With rev-vdW-DF2, we obtain for CHCHCCH adsorbed on the Rh (111) facet a nearest-neighbour C_ads–Rh_surf distance of 1.97 Å, a carbon–hydrogen bond length in the adsorbate of 1.10 Å and a longest C-C bond length in the adsorbate of 1.45 Å.